Computed values

When tetragonal Rh12FeMn3 (P4/mmm, no. 123) is calculated with r²SCAN, the ħω_p is 4.71 eV, the v_F,rms is 3.50 ×10⁵ m/s, the bulk resistivity × electron mean free path is 8.48 ×10⁻¹⁶ Ω m², the minimum plasma frequency is 4.12 eV, the highest plasma frequency ω_p in any direction is 4.97 eV and the ρ_0λ along the best axis is 7.73 ×10⁻¹⁶ Ω m².

We ran r²SCAN on tetragonal GaInPd6 (P4/mmm, no. 123) and found that its ħω_p is 4.83 eV, its v_F,rms is 4.16 ×10⁵ m/s, its bulk resistivity × electron mean free path is 10.4 ×10⁻¹⁶ Ω m², its minimum plasma frequency is 4.74 eV, its highest plasma frequency ω_p in any direction is 4.87 eV and its ρ_0λ along the best axis is 10.3 ×10⁻¹⁶ Ω m².

We ran r2SCAN+rVV10 on hexagonal ZrY3Sb5 (P63/mcm, no. 193) and found that its ħω_p is 3.24 eV, its v_F,rms is 5.06 ×10⁵ m/s, its bulk resistivity × electron mean free path is 28.6 ×10⁻¹⁶ Ω m², its minimum plasma frequency is 1.99 eV, its highest plasma frequency ω_p in any direction is 4.85 eV and its ρ_0λ along the best axis is 15.9 ×10⁻¹⁶ Ω m².

When La4GeSb2 (I-42d) is calculated with r2SCAN+rVV10, the ħω_p is 1.62 eV, the v_F,rms is 1.78 ×10⁵ m/s, the bulk resistivity × electron mean free path is 37.2 ×10⁻¹⁶ Ω m², the minimum plasma frequency is 1.42 eV, the highest plasma frequency ω_p in any direction is 1.71 eV and the ρ_0λ along the best axis is 33.8 ×10⁻¹⁶ Ω m².

When tetragonal AlIn3Au2 (P-4m2, no. 115) is calculated with r²SCAN, the ħω_p is 7.41 eV, the v_F,rms is 12.4 ×10⁵ m/s, the bulk resistivity × electron mean free path is 11.8 ×10⁻¹⁶ Ω m², the minimum plasma frequency is 7.26 eV, the highest plasma frequency ω_p in any direction is 7.48 eV and the ρ_0λ along the best axis is 11.5 ×10⁻¹⁶ Ω m².

When cubic Al2NiZr3C (Fd-3m, no. 227) is calculated with r²SCAN, the ħω_p is 1.31 eV, the v_F,rms is 1.52 ×10⁵ m/s and the bulk resistivity × electron mean free path is 49.5 ×10⁻¹⁶ Ω m².

When Sc2MnCuC (P4/mmm) is calculated with r²SCAN, the ħω_p is 2.74 eV, the v_F,rms is 3.38 ×10⁵ m/s and the bulk resistivity × electron mean free path is 25.0 ×10⁻¹⁶ Ω m².

When monoclinic MnNbTi3 (C2/m, no. 12) is calculated with r²SCAN, the ħω_p is 3.08 eV, the v_F,rms is 2.40 ×10⁵ m/s, the bulk resistivity × electron mean free path is 13.7 ×10⁻¹⁶ Ω m², the minimum plasma frequency is 2.08 eV, the highest plasma frequency ω_p in any direction is 4.27 eV and the ρ_0λ along the best axis is 7.65 ×10⁻¹⁶ Ω m².

When rhombohedral CuPd2Si4 (R-3m, no. 166) is calculated with r²SCAN, the ħω_p is 6.30 eV, the v_F,rms is 8.59 ×10⁵ m/s, the bulk resistivity × electron mean free path is 11.6 ×10⁻¹⁶ Ω m², the minimum plasma frequency is 5.45 eV, the highest plasma frequency ω_p in any direction is 6.69 eV and the ρ_0λ along the best axis is 10.5 ×10⁻¹⁶ Ω m².

We ran r²SCAN on Sr2IrCu3Sn4 (P-4m2) and found that its ħω_p is 4.76 eV, its v_F,rms is 6.42 ×10⁵ m/s, its bulk resistivity × electron mean free path is 14.9 ×10⁻¹⁶ Ω m², its minimum plasma frequency is 2.06 eV, its highest plasma frequency ω_p in any direction is 5.65 eV and its ρ_0λ along the best axis is 10.7 ×10⁻¹⁶ Ω m².

We ran r²SCAN on hexagonal AlPtHf (P-62c, no. 190) and found that its ħω_p is 2.05 eV, its v_F,rms is 2.09 ×10⁵ m/s, its bulk resistivity × electron mean free path is 29.4 ×10⁻¹⁶ Ω m², its minimum plasma frequency is 1.31 eV, its highest plasma frequency ω_p in any direction is 3.03 eV and its ρ_0λ along the best axis is 15.4 ×10⁻¹⁶ Ω m².

When cubic WTeS (F-43m, no. 216) is calculated with r²SCAN, the ħω_p is 2.04 eV, the v_F,rms is 2.40 ×10⁵ m/s, the bulk resistivity × electron mean free path is 30.4 ×10⁻¹⁶ Ω m² and the spin polarisation of the current is 50 %.

We ran r²SCAN on orthorhombic Pt2YGe (Pnma, no. 62) and found that its ħω_p is 2.69 eV, its v_F,rms is 3.92 ×10⁵ m/s, its bulk resistivity × electron mean free path is 29.0 ×10⁻¹⁶ Ω m², its minimum plasma frequency is 2.12 eV, its highest plasma frequency ω_p in any direction is 3.12 eV and its ρ_0λ along the best axis is 22.9 ×10⁻¹⁶ Ω m².

We ran r²SCAN on tetragonal Y2AsSe (P4/mmm, no. 123) and found that its ħω_p is 4.81 eV, its v_F,rms is 8.30 ×10⁵ m/s, its bulk resistivity × electron mean free path is 18.0 ×10⁻¹⁶ Ω m², its minimum plasma frequency is 4.73 eV, its highest plasma frequency ω_p in any direction is 4.95 eV and its ρ_0λ along the best axis is 17.6 ×10⁻¹⁶ Ω m².

When tetragonal ZnPtRhNb (I-4m2, no. 119) is calculated with r²SCAN, the ħω_p is 3.01 eV, the v_F,rms is 3.84 ×10⁵ m/s, the bulk resistivity × electron mean free path is 25.0 ×10⁻¹⁶ Ω m², the minimum plasma frequency is 2.46 eV, the highest plasma frequency ω_p in any direction is 3.87 eV and the ρ_0λ along the best axis is 15.9 ×10⁻¹⁶ Ω m².

When tetragonal Pt6ScU (P4/mmm, no. 123) is calculated with r²SCAN, the ħω_p is 2.53 eV, the v_F,rms is 3.18 ×10⁵ m/s, the bulk resistivity × electron mean free path is 28.5 ×10⁻¹⁶ Ω m², the minimum plasma frequency is 2.50 eV, the highest plasma frequency ω_p in any direction is 2.58 eV and the ρ_0λ along the best axis is 27.9 ×10⁻¹⁶ Ω m².